Computed values

r²SCAN molecular dynamics gives a recoiling Se atom in WSe2 (2H polytype, bonded to 3 W, 168-atom cell at 0 K, at r2SCAN+rVV10's lattice, kicked about 3° off [11-20], 47° from pointing at a bonded neighbour, on a line that passes 0.2 Å from the Se atom 3.3 Å ahead, one trajectory after a recoil of 29.7 eV) a kinetic energy of the struck atom (at 695.14 fs) of 0.05 eV and a kinetic energy of the struck atom (at 1037.85 fs) of 0.20 eV.
r²SCAN+rVV10 predicts that the ligand transfer F* + HBr → Br* + HF, which hands Br to a top Hf atom (originally bonded to 6 F) on HfF4 (100) (1.52 nm² cell) (remark: not checked against measurements) has an energy of the most strongly bound state found (relative to the separated reactants) of -0.81 eV and a reaction energy (from the most strongly bound state found to the separated products) of 1.05 eV.
DD-RSH-CAM predicts that substitutional Pd on the In site in ordered In0.75Al0.25As in No. 215 (an ordered alloy) has a zero phonon line (electron capture at charge 0) of 0.61 eV, a relaxation energy (electron capture at charge 0) of 0.16 eV, a mean phonon energy (electron capture at charge 0) of 24 meV, a lower bound on the Huang Rhys factor (electron capture at charge 0) of 6.6, a classical barrier to nonradiative capture (electron capture at charge 0) of 0.33 eV and an emission peak if radiative (electron capture at charge 0) of 0.45 eV.
PBEsol on r²SCAN geometries gives Sc migration by the vacancy mechanism in MoN in Pnma (on Mo's site, paired with a vacancy of Mo, axes b < c < a) (remark: not checked against measurements; the perfect host can distort, which makes this less sure; a structure wasn't relaxed in its final electronic state; activation energies built on it missed their lab check) a migration barrier (within the (100) plane) of 3.18 eV, a upper bound on the migration barrier (in all three dimensions) of 3.66 eV and a top of the highest hop in which the guest moves (above the lowest guest-vacancy pair) of 2.23 eV.
PBEsol at r²SCAN's lattice predicts that substitutional P on the Si site adjacent to substitutional B on the Ge site in zincblende Si0.5Ge0.5 (an ordered alloy, charge 0, C3v symmetry, local vibrational mode: the highest of 5, 2-fold degenerate) has a harmonic wavenumber (64-site cell, one k-point) of 591 cm-1.
HSE06 ΔSCF on r²SCAN geometries gives the O atom (of those within 4 Å) whose 1s level changes most at an O vacancy (charge 0) in In-Ga-Zn oxide (amorphous, 1:2:1 metal atomic ratio) (remark: not checked against measurements; a learned potential made the glass; some sites include a lasting rearrangement of the glass) a core-level O 1s binding-energy shift (relative to its element's mean in the defect-free film, mean over the 4 sites where it's bonded to 1 In and 2 Ga) of 0.17 eV, a core-level O 1s binding-energy shift (relative to its element's mean in the defect-free film, mean over the 9 sites where it's bonded to 1 In, 1 Ga and 1 Zn) of -0.34 eV and a core-level O 1s binding-energy shift (relative to its element's mean in the defect-free film, mean over the 3 sites where it's bonded to 1 In, 1 Ga and 2 Zn) of -0.17 eV.
binary-encounter-Bethe (BEB) theory on G0W0 levels//ωB97X-D3(BJ) gives gaseous ZrCl3(NiPr2) (name: trichloro(diisopropylamido)zirconium) (remark: not checked against measurements) a total electron-impact ionization cross section at 10 eV of 0.106 Å², a total electron-impact ionization cross section at 12 eV of 0.597 Å², a total electron-impact ionization cross section at 15 eV of 4.41 Å², a total electron-impact ionization cross section at 20 eV of 12.4 Å², a total electron-impact ionization cross section at 30 eV of 23.4 Å² and a total electron-impact ionization cross section at 50 eV of 32.2 Å².
ωB97M-V/SMD//B3LYP-D4 with 12 explicit outer waters gives the uncharged aqueous species [Sn(C2H3O2)(OH)(H2O)2] (seesaw, singlet, ligand bound by 1 carboxyl O; ligand, in any protonation state: acetate) a total intrinsic atomic orbital charge on the outer waters of -0.06 e.
r²SCAN on HSE06 geometries predicts that Ge on Al's site next to Ge on Al's site in alpha-Al2O3 in R-3c (charge -1, spin 1/2, about C1 symmetry, nucleus: O with 3 Al at 1.83 to 1.94 Å and 1 Ge at 2.05 Å, 2.05 Å from the atom with the most spin) (remark: this charge is never the stable one) has a quadrupole coupling eQVzz/h of ¹⁷O of 2.33 MHz and a net spin on the atom (in its Voronoi cell) of 0.126 electrons.
ωB97M-V//ωB97X-D3(BJ) predicts that the gas-phase protolysis Cu(P(CH3)3)Cp + HCOOH → Cu(P(CH3)3)(HCOO) + CpH has a Eckart tunneling factor at the highest transition state (100 °C) of 2.8, a Eckart tunneling factor at the highest transition state (200 °C) of 2, a Eckart tunneling factor at the highest transition state (300 °C) of 1.6 and a Eckart tunneling factor at the highest transition state (400 °C) of 1.4.
rev-vdW-DF2 gives N2H4* → NH2NH* + H* on Ir(111) precovered with 7.8 Cl/nm² (1.03 nm² cell) (remark: the barrier may be too high, as the path starts above the reactants' lowest state; the layer rearranges into a higher form than its reference, and a lower one may exist; the search may have missed a lower arrangement of the layer) a N-H distance in the transition state (breaking bond) of 1.62 Å, a magnitude of the transition state's imaginary frequency (rigid slab) of 709 cm-1, a net Bader charge on the adsorbate in the transition state of 0.11 e and a zero-point correction to the forward barrier of -0.22 eV.
r²SCAN+rVV10 predicts that the reaction Mn* + Cl* + CH3OH(g) → Mn(OCH3)* + HCl(g) at a top Mn atom (originally bonded to 5 Cl) on MnCl2 (10-14) (1.58 nm² cell) (remark: not checked against measurements) has a reaction energy of the ligand's uptake of 0.45 eV.
ωB97M-V/SMD//B3LYP-D4 predicts that the aqueous cleavage of the Si-O bond of Si(OH)2-O in the ring Si(OH)2O(SiH2O) (a cluster model of strained SiO2) by F⁻ with NH4⁺ (3 further explicit waters, etchant at 1 mol/L, its parts already together, associative path) (remark: this method missed its lab check) has a Gibbs energy barrier at 25 °C (largest rise from the reactants or any minimum reached first) of 19.1 kJ/mol and a log10 of the Eyring rate per bond in s⁻¹ (25 °C, 1 mol/L of preassociated etchant) of 9.4.
r²SCAN+rVV10 gives a surface Ru atom (bonded to H and 9 Ru, and to Ru of the adsorbate; 1.2 Å below the adsorbate-free surface's top heavy atom) beside intact adsorbed (benzene)(1,3-cyclohexadiene)ruthenium on (2×2)-O_hcp/Ru(0001) at θ_O = 0.25 (coverage 0.99 per nm²) (remark: partly dissociated, with a bond stretched by over 18%; at best metastable, as a reacted form is lower) a bond length Ru-H of 2.03 Å, a shortest bond length Ru-Ru of 2.56 Å, a longest bond length Ru-Ru of 2.74 Å and a bond length Ru-Ru (to the adsorbate) of 2.88 Å.
r²SCAN+rVV10 predicts that the band of the scissor of SiH2 bonded to C and Ge (one mode per cell) at the reacting site after the step SiH3CH3(g) → SiH2CH3* + H* (at the two atoms of one dimer (bare Ge and bare Ge)) on Ge(001)-2×1 surface without adsorbates (2.6 nm² cell) (remark: not checked against measurements; the product may have lower forms) has an infrared intensity (per cell, field normal to the surface) of 4.3 km/mol.
r²SCAN gives an unsupported nanowire of diameter 1.18 nm with its axis along [110], made of Os2Al3 in No. 139 (35 atoms per repeat, as Al21Os14) (remark: partly reconstructed from the ideal cut; magnetic here, unlike the bulk, perhaps spuriously; its moments gain little, and may vanish with more k-points) a density of states at the Fermi level of 0.339 states/(eV atom).